DFT results

Li3InSe2Cl2 in P-4m2, Li vacancy | the study of a defect (r2SCAN+rVV10, against HSE06's band edges) | defect's formation energy in mid-gap, under the growth that favours it: 0.53 eV
ScGa3O6 in Cm, no. 8, interstitial hydrogen | the study of a defect (r2SCAN, against HSE06's band edges) | defect's formation energy in mid-gap, under the growth that favours it: 0.16 eV
AlSi3C3N in P3m1, no. 156, beryllium replacing aluminum | the study of a defect (r2SCAN, against HSE06's band edges, with one trapped carrier's self-interaction removed) | defect's formation energy in mid-gap, under the growth that favours it: 0.66 eV
ZnBe3Se3S in Pmn21, Li on Be's site | the study of a defect (r2SCAN+rVV10, against HSE06's band edges, with one trapped carrier's self-interaction removed) | defect's formation energy in mid-gap, under the growth that favours it: -0.21 eV
TlIn(BO3)2 in R32, no. 155, nitrogen replacing oxygen | the study of a defect (r2SCAN, against HSE06's band edges) | defect's formation energy in mid-gap, under the growth that favours it: 4.78 eV
K3BiO in P1, no. 1, interstitial hydrogen | the study of a defect (r2SCAN, against HSE06's band edges) | defect's formation energy in mid-gap, under the growth that favours it: 0.98 eV
wurtzite BeS, lithium replacing beryllium | the study of a defect (r2SCAN+rVV10, against HSE06's band edges, with one trapped carrier's self-interaction removed) | defect's formation energy in mid-gap, under the growth that favours it: -0.13 eV
Al4Sb2Te2Se in Cc, Mg on Al's site | the study of a defect (r2SCAN+rVV10, against HSE06's band edges) | defect's formation energy in mid-gap, under the growth that favours it: 0.37 eV
BeSnAsP in Cc, no. 9, gallium replacing tin | the study of a defect (r2SCAN, against HSE06's band edges) | defect's formation energy in mid-gap, under the growth that favours it: 0.06 eV
K2TlBiSe3 in P213, no. 198, interstitial hydrogen | the study of a defect (r2SCAN+rVV10, against HSE06's band edges, with one trapped carrier's self-interaction removed) | defect's formation energy in mid-gap, under the growth that favours it: 1.37 eV
hafnon (HfSiO4), interstitial nickel | the study of a defect (r2SCAN, against HSE06's band edges) | defect's formation energy in mid-gap, under the growth that favours it: 3.61 eV | mid-gap cost of interstitial Ni from its element: 3.61 eV
MgAl4As4Te in Cmc21, no. 36, silicon replacing arsenic | the study of a defect (r2SCAN+rVV10, against HSE06's band edges) | defect's formation energy in mid-gap, under the growth that favours it: 0.80 eV
InWO4F in C2/c, no. 15, interstitial hydrogen | the study of a defect (r2SCAN, against HSE06's band edges, with one trapped carrier's self-interaction removed) | defect's formation energy in mid-gap, under the growth that favours it: 0.03 eV
Sr4BiSe2I in I4/mmm, no. 139, sodium replacing strontium | the study of a defect (r2SCAN, against HSE06's band edges, with one trapped carrier's self-interaction removed) | defect's formation energy in mid-gap, under the growth that favours it: 0.53 eV
MgGaGeN3 in Cm, no. 8, carbon replacing nitrogen | the study of a defect (r2SCAN, against HSE06's band edges) | defect's formation energy in mid-gap, under the growth that favours it: 2.27 eV
CuZn2GaTe4 in I-42m, no. 121, interstitial hydrogen | the study of a defect (r2SCAN, against HSE06's band edges) | defect's formation energy in mid-gap, under the growth that favours it: 2.00 eV
RbTm5TeS7 in Cm, P on S's site | the study of a defect (r2SCAN+rVV10, against HSE06's band edges, with one trapped carrier's self-interaction removed) | defect's formation energy in mid-gap, under the growth that favours it: 0.74 eV
ZnBeO2 in Pca21, no. 29, interstitial gold | the study of a defect (r2SCAN, against HSE06's band edges) | defect's formation energy in mid-gap, under the growth that favours it: 6.02 eV | mid-gap cost of interstitial Au from its element: 6.02 eV
Bi2Si2O7 in C2/m, no. 12, interstitial hydrogen | the study of a defect (r2SCAN, against HSE06's band edges) | defect's formation energy in mid-gap, under the growth that favours it: 0.22 eV
LiGaAl2As2Se2 in P-4m2, Ge on As's site | the study of a defect (r2SCAN+rVV10, against HSE06's band edges, with one trapped carrier's self-interaction removed) | defect's formation energy in mid-gap, under the growth that favours it: 0.66 eV
InAs in P42/mnm, no. 136, arsenic-on-indium antisite defect | the study of a defect (r2SCAN, against HSE06's band edges) | defect's formation energy in mid-gap, under the growth that favours it: 1.11 eV
Al2TiO5 in Cc, interstitial F | the study of a defect (r2SCAN, against HSE06's band edges) | defect's formation energy in mid-gap, under the growth that favours it: 3.41 eV | mid-gap cost of interstitial F from its element: 0.45 eV
NdSI in Pca21, no. 29, phosphorus replacing sulfur | the study of a defect (r2SCAN+rVV10, against HSE06's band edges) | defect's formation energy in mid-gap, under the growth that favours it: 1.43 eV
LiBaCuSiTe4 in I-4, no. 82, interstitial hydrogen | the study of a defect (r2SCAN, against HSE06's band edges) | defect's formation energy in mid-gap, under the growth that favours it: 1.62 eV